| Crystal | Symmetry | System | Method | Remark | Result |
|---|---|---|---|---|---|
| MgSnP2 | I-42d | Li on Mg's site | r2SCAN with HSE06 band edges | - | no. of unpaired e⁻ (charge 0) 1; no. of unpaired e⁻ (charge -1) 0.00 |
| (10-10) Ga2Nd surface | P6/mmm, hexagonal | outermost layer Ga, subsurface Nd | r2SCAN meta-GGA | - | surface relaxation Δz of the outer Ga atoms (relative to the slab center, outward positive) 0.08 Å |
| diamond cubic silicon | Fd-3m, cubic | arsenic on a lattice site (As_Si), in the growth that favours it most | r2SCAN with HSE06 band edges | further charges may be stable | defect formation energy with E_F halfway between the VBM and CBM 0.33 eV |
| Janus SSeSn | - | tin-site vacancy (V_Sn) | r2SCAN+rVV10 with HSE06 band edges | - | 0–0 transition energy for electron capture starting from charge state +1 0.95 eV; reorganization energy for electron capture by the q = +1 defect 0.64 eV; average phonon energy for electron capture in charge state +1 24 meV; Huang–Rhys factor (lower bound) for electron capture in the +1 charge state 27.1; classical barrier for electron capture by multiphonon emission at a center of charge +1 0.04 eV |